Simulation summary

| Compound | Case | Theory | Mean Hf-O bond length between it and the substrate before the kick [Å] | Initial length of the Hf–F bond to the surface [Å] | Mean F-Hf bond length between it and the substrate before the kick [Å] | Mean hafnium-fluorine bond length within the group before the kick [Å] | Group Bader charge q_Bader before recoil [e] | QTAIM charge of the kicked Hf atom prior to the kick [e] |
|---|---|---|---|---|---|---|---|---|
| rearranged form of fluorinated monoclinic HfO2(-111), with F, then modified (O replaced by 2 F: 1.5 per nm²) | recoil ejection of HfF5 from the surface, kick along the outward surface normal applied to HfF₅ as a unit, bridging ligands included, 2 Hf-O, 1 Hf-F and 5 F-Hf surface bonds, Hf 3.77 Å beneath the topmost atom, 1.31 nm² supercell, T = 0 K | r²SCAN | 2.20 | 2.52 | 2.20 | 2.08 | -0.77 | 2.77 |